First-principles data

* m-HfO2, nearest-neighbor Al(Hf)–Al(Hf) pair, charge -1, spin 1/2, about C1 symmetry, nucleus: O with 1 Al at 1.85 Å and 2 Hf at 2.17 to 2.20 Å, 2.38 Å from the atom with the most spin: DD-PBE0 on HSE06 geometries (remark: this charge is never the stable one) isotropic ¹⁷O hyperfine coupling a -41.9 MHz, axial ¹⁷O hyperfine coupling b (A∥ = a + 2b) -32.9 MHz, quadrupole coupling eQVzz/h of ¹⁷O -2.75 MHz, net spin on the atom (in its Voronoi cell) 0.195 electrons